Computed values

When MoSe₂(0001)/MgAl₂C₂(0001), fit 2 is calculated with r²SCAN+rVV10, the interfacial work of separation is 0.459 J/m^2, the shortest film–substrate distance is 2.94 Å and the interface dipole Δ is 0.483 eV.